{"formula": "low quartz (SiO2)", "case": "C replacing Si next to S replacing O (CSi–SO), charge -1, spin 1/2, about C1 symmetry, nucleus: S with 1 Si at 1.97 Å, part of the defect, 3.05 Å from the atom with the most spin", "xc": "DFT-HSE06", "remark": "a lower, rearranged state exists", "CQ(³³S) [MHz]": -17.3, "asymmetry parameter η": 0.07, "N↑ − N↓ in the atom's Voronoi cell [electrons]": 0.004, "local s-channel spin population (PAW-sphere projection) [electrons]": 0.001, "p contribution to the site's PAW-sphere spin magnetisation [electrons]": 0.002}